Calculated properties

r²SCAN predicts that mode I cleavage on (100) in HfSi₂ (#63) (C49 structure, axes c < a < b, a cut that shares one atomic plane's atoms between the two sides, with 1 Hf and 1 Si per cell outermost on one side and 1 Hf and 3 Si per cell on the other) (remark: r2SCAN probably overstates the clean faces' magnetism; this cut was chosen for its relaxed work, and a flat one may break fewer bonds) has a largest site magnetic moment with the two halves pulled rigidly apart by 1.9 Å of 0.13 μ_B, a largest site magnetic moment with the two halves pulled rigidly apart by 2.6 Å of 0.25 μ_B, a largest site magnetic moment with the two halves pulled rigidly apart by 3.6 Å of 0.24 μ_B and a largest magnetic moment on any atom after complete rigid separation of 0.31 μ_B. r2SCAN+rVV10 gives the reaction WCl5 → WCl4* + Cl* (dissociative adsorption) on unpassivated Au(111) surface (1.16 nm² cell) a net Bader charge of the reacting Au atom at the saddle point of 0.09 e, a net Bader charge of the reacting W atom at the saddle point of 1.88 e and a net Bader charge of the reacting Cl atom at the saddle point of -0.45 e. PBEsol on rescaled r2SCAN geometries gives a free-standing (100) nanofilm (thickness 1.76 nm) of TaN (#225) (8 atomic layers, 300 K, current along [001]) (remark: not checked against measurements) a conductance per unit width in the ballistic limit (Fermi energy shifted by -0.2 eV) of 22.0 G₀/nm, a conductance per unit width in the ballistic limit (Fermi energy shifted by -0.1 eV) of 22.3 G₀/nm, a conductance per unit width in the ballistic limit (Fermi energy shifted by +0.1 eV) of 23.1 G₀/nm and a conductance per unit width in the ballistic limit (Fermi energy shifted by +0.2 eV) of 22.7 G₀/nm. PBEsol ΔSCF on r2SCAN+rVV10 geometries gives an N atom (bonded to 2 C and Al, and to Mo of the surface; one of 3 alike) of intact adsorbed Al(NMe2)3 on uncovered (110) face of molybdenum (coverage 0.89 per nm²) (remark: not checked against measurements) a core-level N 1s binding-energy shift (relative to N bonded to 2 C and Al in gaseous Al(NMe2)3, after adding the adsorbate-free surface's work function) of 0.09 eV.